[r2SCAN+U] VNa2F6 (C2/m): nearest-neighbour bond length d(V–F) = 1.84 Å, nearest-neighbour bond length d(Na–F) = 2.26 Å
[r2SCAN+U] PaCr4Zn3O12 (Im-3): nearest-neighbour bond length d(Cr–O) = 1.94 Å, nearest-neighbour bond length d(Zn–O) = 2.02 Å, nearest-neighbour bond length d(Pa–O) = 2.51 Å
[r²SCAN] CuAgNaF6 (P42nm): nearest-neighbour bond length d(Cu–F) = 1.87 Å, nearest-neighbour bond length d(Ag–F) = 2.09 Å, nearest-neighbour bond length d(Na–F) = 2.18 Å
[r²SCAN] In4Cu2Sr (Pnma): nearest-neighbour bond length d(Cu–In) = 2.70 Å, nearest-neighbour bond length d(Sr–In) = 3.31 Å
[r2SCAN+rVV10] PuTlH2Cl8 (P-1): nearest-neighbour bond length d(H–Cl) = 1.30 Å, nearest-neighbour bond length d(Pu–Cl) = 2.48 Å, nearest-neighbour bond length d(Tl–Cl) = 3.17 Å
[r²SCAN] Cu2Ni9Y (P4/mbm): d_NN(Ni–Ni) = 2.23 Å, d_NN(Cu–Cu) = 2.56 Å, nearest-neighbour bond length d(Y–Ni) = 2.92 Å
[r²SCAN] CsAuTl (P21/c): nearest-neighbour bond length d(Au–Tl) = 2.83 Å, nearest-neighbour bond length d(Cs–Au) = 3.65 Å
[r2SCAN+rVV10] YbCaPI (R3m): nearest-neighbour bond length d(Yb–P) = 2.79 Å, nearest-neighbour bond length d(Ca–P) = 2.84 Å, nearest-neighbour bond length d(Yb–I) = 3.28 Å
[r2SCAN+rVV10] BaAs2S4 (Cc): nearest-neighbour bond length d(As–S) = 2.18 Å, nearest-neighbour bond length d(Ba–S) = 3.21 Å
[r²SCAN] Au2Mn4CN (P-3m1): nearest-neighbour bond length d(Mn–C) = 2.04 Å, nearest-neighbour bond length d(Mn–N) = 2.06 Å, nearest-neighbour bond length d(Mn–Au) = 2.79 Å
[r2SCAN+rVV10] PdTlCl6 (C2/m): nearest-neighbour bond length d(Pd–Cl) = 2.33 Å, nearest-neighbour bond length d(Tl–Cl) = 2.55 Å
[r2SCAN+rVV10] YbAgCs2Br6 (Fm-3m): nearest-neighbour bond length d(Yb–Br) = 2.75 Å, nearest-neighbour bond length d(Ag–Br) = 2.79 Å, nearest-neighbour bond length d(Cs–Br) = 3.91 Å
[r²SCAN] MnLaSrN4 (P21/m): nearest-neighbour bond length d(Mn–N) = 1.66 Å, nearest-neighbour bond length d(La–N) = 2.49 Å, nearest-neighbour bond length d(Sr–N) = 2.63 Å
[r2SCAN+rVV10] RhPoCl (C2/m): nearest-neighbour bond length d(Rh–Cl) = 2.52 Å, nearest-neighbour bond length d(Rh–Po) = 2.64 Å
[r²SCAN] SmCoSi2 (Cmcm): nearest-neighbour bond length d(Co–Si) = 2.23 Å, nearest-neighbour bond length d(Sm–Si) = 3.05 Å
[r²SCAN] Ba2LaRh9 (R-3m): d_NN(Rh–Rh) = 2.58 Å, nearest-neighbour bond length d(La–Rh) = 3.12 Å, nearest-neighbour bond length d(Ba–Rh) = 3.19 Å
[r²SCAN] In2Pd3Mg3 (Immm): nearest-neighbour bond length d(Mg–Pd) = 2.71 Å, nearest-neighbour bond length d(Pd–In) = 2.80 Å
[r2SCAN+U+rVV10] TiK2Cl4F (P4/mmm): nearest-neighbour bond length d(Ti–F) = 1.97 Å, nearest-neighbour bond length d(Ti–Cl) = 2.43 Å, nearest-neighbour bond length d(K–Cl) = 3.22 Å
[r²SCAN] CuKCl2F (I4/mcm): nearest-neighbour bond length d(Cu–F) = 1.93 Å, nearest-neighbour bond length d(Cu–Cl) = 2.26 Å, nearest-neighbour bond length d(K–Cl) = 3.21 Å
[r2SCAN+U] Mn4La3BaO12 (Pmm2): nearest-neighbour bond length d(Mn–O) = 1.96 Å, nearest-neighbour bond length d(La–O) = 2.47 Å, nearest-neighbour bond length d(Ba–O) = 2.63 Å
[r²SCAN] Cs2PdCl2F4 (I4/mmm): nearest-neighbour bond length d(Pd–F) = 1.93 Å, nearest-neighbour bond length d(Pd–Cl) = 2.31 Å, nearest-neighbour bond length d(Cs–F) = 3.28 Å
[r²SCAN] Au3Pd4V2 (C2/m): d_NN(Pd–Pd) = 2.73 Å, nearest-neighbour bond length d(V–Pd) = 2.73 Å, nearest-neighbour bond length d(Pd–Au) = 2.78 Å
[r2SCAN+U] Ti2Li3Na3F12 (P-1): nearest-neighbour bond length d(Li–F) = 1.83 Å, nearest-neighbour bond length d(Ti–F) = 1.94 Å, nearest-neighbour bond length d(Na–F) = 2.35 Å
[r²SCAN] ReThKN4 (P21/m): nearest-neighbour bond length d(Re–N) = 1.78 Å, nearest-neighbour bond length d(Th–N) = 2.40 Å, nearest-neighbour bond length d(K–N) = 2.80 Å